Calculated properties

Compound  Symmetry  Case  Method  Remark  Result
gaseous CoI  -  name: cobalt monoiodide  PBE0-D3(BJ)//ωB97X-D3(BJ)  not checked against measurements; includes a large, rough spin-orbit shift; a ground state's spin is unsure; probably a little low, as the bonds to iodine come out too short  VDE of the anion 1.57 eV
amorphous In-Ga oxide (In:Ga = 2:1)  -  Ga atom (neighbours O at 1.86, 1.86, 1.86 and 2.15 Å; nearest metal Ga at 2.88 Å; 1.82 Å from the defect) at an O vacancy (charge +1; the missing O was bonded to 2 In and 2 Ga; nearest metals Ga at 1.8 Å, Ga at 1.9 Å, In at 2.6 Å, In at 2.9 Å and Ga at 3.4 Å)  LAK on r²SCAN geometries  a learned potential made the glass; this form is never the stable one in HSE06  atomic s spin population ρs in the PAW sphere 0.016 electrons; p component of the local spin magnetization in the PAW sphere 0.032 electrons; d-orbital spin population in the atom's PAW sphere 0.012 electrons
gaseous SiH3(CH2tBu)⁺  -  doublet, cation of: (neopentyl)silane  ωB97X-D3(BJ)  -  Hirshfeld partial charge on silicon 0.48 e; Hirshfeld charge per terminal H on the central Si atom -0.03 e; Hirshfeld charge on the neopentyl ligand 0.60 e; Hirshfeld atomic spin population of silicon 0.21; Hirshfeld Nα − Nβ for each terminal H on the central Si 0.01; Hirshfeld spin population on the neopentyl ligand 0.74
aqueous cleavage of the Si-O bond of SiH-O at a corner of the cage Si4O6, whose other corners bear H (a cluster model of hydrogen silsesquioxane) by water (helped by H3PO4)  -  explicit solvation by 3 further H2O, 1 mol dm⁻³ etchant, by an associative mechanism  r²SCAN-D4/SMD//B3LYP-D4  this method missed its lab check  Gibbs free energy of the third intermediate (adduct) relative to the separated reactants at 25 °C 35.1 kJ mol⁻¹; Gibbs energy of the fourth transition state relative to the separated reactants (Si-O breaks and 3 H transfers, 25 °C) 42.1 kJ/mol; Gibbs free energy of the product complex relative to the separated reactants at 25 °C -66.5 kJ mol⁻¹
gas-phase reaction Ru(EtCp)Me(CO)2 + H2 → Ru(EtCp)H(CO)2 + CH4  -  -  ωB97M(2)//PBE0-D3(BJ)  not checked against measurements; oxidative addition wasn't searched  ΔH^‡ at 298 K for one step, referenced to isolated reactants 213.9 kJ mol⁻¹
low-cristobalite SiO₂(101) carrying 4.9 single silanol (≡Si–OH) sites per nm²  -  etch step (*O)Si(CH3)3 + HF(g) → *OH + SiF(CH3)3(g) (HF breaking the last Si-O back bond), A_cell = 1.63 nm²  transition-state theory on rev-vdW-DF2//r²SCAN+rVV10  r2SCAN+rVV10 missed its lab check on barriers; a lower path may exist  log10 of the elementary-step rate per free surface site in s⁻¹ from the gas at p = 1 Torr and T = 25 °C -10.7; log10 of the elementary-step rate per free surface site in s⁻¹ from the gas at p = 1 Torr and T = 250 °C -5.2; log10 of the elementary-step rate per free surface site in s⁻¹ from the gas at p = 1 Torr and T = 600 °C -2.2; log₁₀[k(25 °C)/s⁻¹] for reaction from the adsorbed complex -10.3; log₁₀[k(250 °C)/s⁻¹] for reaction from the adsorbed complex -0.3; log₁₀[k(600 °C)/s⁻¹] for reaction from the adsorbed complex 5.1
4H-SiC  P6₃mc  Te-for-C substitution, Wyckoff 2a site with 4 Si neighbours, mean distance 1.89 Å, under the most favourable growth conditions, Δμ_Te = -0.21 eV and Δμ_C = -0.59 eV relative to the elemental phases  r²SCAN with HSE06 band edges  a lower state may be missing; not converged with the cell's size; not checked against measurements  formation energy at the VBM for charge state +2 3.35 eV; defect formation energy at mid-gap 6.49 eV
amorphous oxide with a metal composition of In:Ga:Zn = 2:1:2  -  O atom (neighbours Ga at 1.88 Å (which has 5 O), Zn at 1.99 Å (4 O), In at 2.09 Å (5 O)), defect-free, melt-quenched sample 1, broadened by 1 eV, energy scale aligned to the experimental peak of ZnO  r²SCAN with half a core hole  such values missed their lab check; a learned potential made the glass  X-ray absorption onset E_onset at the O K edge (0.25 Mb criterion) 531.41 eV; O K-edge XAS centroid (528–548 eV) 538.64 eV; oxygen K-edge absorption peak energy (1st of 2 peaks) 535.4 eV; O K-edge photoabsorption peak location (no. 2 of 2) 542.5 eV
wurtzite CdS  P63mc  P on S's site, with the pure elements as reservoirs  r²SCAN+rVV10 with HSE06 band edges  not checked against measurements  defect formation energy at mid-gap 2.44 eV; equilibrium charge state for a mid-gap Fermi level -1 e
pristine Ru(0001)  -  reaction [C4H9N]H* + Hf(NMe2)4 → [C4H9N]Hf(NMe2)3* + HNMe2 (Hf(NMe2)4 = tetrakis(dimethylamido)hafnium) at a full inhibitor layer of butylamine (bound by BuNH2 → C4H10N* + ½ H2; 2.5 per nm²), in-plane cell area 1.57 nm²  optB88-vdW//r²SCAN+rVV10  not checked against measurements; the separated products may be too high  overall energy change of reaction from isolated reactants to isolated products -0.02 eV
O interstitial defect in a low-density amorphous InGaZnO₄ network (5.53 g cm⁻³)  -  site forming a peroxide in charge state 0, one O bonded to Zn (2.09 Å) and In (2.12 Å), the other to Zn (2.14 Å) and In (2.15 Å)  HSE06 (relaxed in HSE06)  a learned potential made the glass; not checked against measurements, and a related check on crystals missed; one site in one model  effective electron–electron correlation energy U -0.60 eV
gaseous GeCl3(OMe)  -  name: trichloro(methoxy)germane  ωB97M-V without VV10//ωB97X-D3(BJ)  not checked against measurements  mean electronic polarisability at zero frequency 12.8 Å³
polar orthorhombic (Pca21) ZrO2 with Sr on 3.12% of the cation sites and W on 3.12% of the cation sites  -  stress-free, one quasi-random Zr30SrWO64 cell, single domain, axis 1 the long one and 3 along the polarization as counted from fluorite  r²SCAN+rVV10  not checked against measurements  elastic stiffness constant C44 83 GPa; elastic stiffness constant C55 82 GPa; elastic stiffness constant C66 118 GPa
amorphous In-Zn-O with In:Zn = 5:1  -  O atom (bonded to 4 In at 2.11 to 2.34 Å), defect-free quenched configuration #1  r²SCAN  such values missed their lab check; a learned potential made the glass  NQCC C_Q for ¹⁷O 2.70 MHz; EFG asymmetry parameter η 0.76
H-covered Ge(110)  -  reaction Si3H8(g) + H* → SiH3* + Si2H6(g) (exchange with a surface group; the two bonds swap partners) at a surface Ge atom, 1.36 nm² cell  transition-state theory on rev-vdW-DF2//r²SCAN+rVV10  not checked against measurements; a lower path may exist  common logarithm of the barrier-crossing frequency per free site, in s⁻¹, from the gas at 1 Torr and 300 °C -13.7; common logarithm of the barrier-crossing frequency per free site, in s⁻¹, from the gas at 1 Torr and 400 °C -11.5; common logarithm of the barrier-crossing frequency per free site, in s⁻¹, from the gas at 1 Torr and 500 °C -9.8; lg(k/s⁻¹), adsorbed state → TS, at 300 °C -4.9; lg(k/s⁻¹), adsorbed state → TS, at 400 °C -2.3; lg(k/s⁻¹), adsorbed state → TS, at 500 °C -0.4
an adatom of O on free-standing monolayer 1T-SnSe2  -  -  HSE  the defect holds the carrier little better than the perfect sheet does; the same atoms are lower as another defect; one charge is never the lowest in HSE06 (negative U); such values missed their lab check  (1+/0) CTL above the VBM -0.03 eV; (1+/0) CTL below the CBM 1.55 eV; ε(+1/0) − E_vac -6.61 eV